First-principles data

We ran BEEF-vdW on a (110) slab of Mg1 Rh1 Ru1 Si1 (space group #216) (6.3 Å slab) and found that its calculated band-gap energy is 0.00 eV.
When a (10-10) film of Al3 Ir2 Pd1 Zr3 (film thickness ~12 Å, plane indexed on the ordered lattice, Ta replacing the outermost Zr atoms) is calculated with hybrid DFT (HSE06), the calculated band-gap energy is 0.00 eV.
We ran DFT (PBEsol) on the (100) surface of Ca2Pd2Ga (space group C2/c) (4.8 Å film) and found that its calculated band-gap energy is 0.00 eV.
We ran hybrid DFT (HSE06) on a (001) film of Co1 Rh2 Te4 (film thickness ~12 Å, plane indexed on the ordered lattice, S replacing the outermost Te atoms) and found that its calculated band-gap energy is 0.00 eV.